Calculations on tetrapotassium cadmium hexachloride (space group No. 167) (+1.5% biaxial strain in the (0001) plane) with r2SCAN yield a theoretical VBM–CBM gap of 4.72 eV.
With r²SCANh, we obtain for C8H6N2O2S4 (space group No. 2) (at 4 GPa) a theoretical VBM–CBM gap of 1.36 eV.
With evGW0@PBEsol, we obtain for Mo3S4Se2 (space group No. 8) (at 4 GPa) a theoretical VBM–CBM gap of 0.97 eV.
Calculations on LiHTe (space group Pmc21) with PBEsol yield a theoretical VBM–CBM gap of 1.87 eV.
Calculations on CaTiPb2O6 (space group No. 216) (on the lattice of SrTiPb2O6) with r2SCAN yield a theoretical VBM–CBM gap of 2.24 eV.
Calculations on LuNb2Al4 (space group No. 139) (+3% biaxial strain in the (001) plane, other dimensions held) with optB88-vdW yield a theoretical VBM–CBM gap of 0.00 eV.
Calculations on Hf3Zr3RuSb2 (space group No. 189) with HSE06 yield a theoretical VBM–CBM gap of 0.00 eV.
With WC, we obtain for AuPd2SnBi (space group No. 156) a theoretical VBM–CBM gap of 0.00 eV.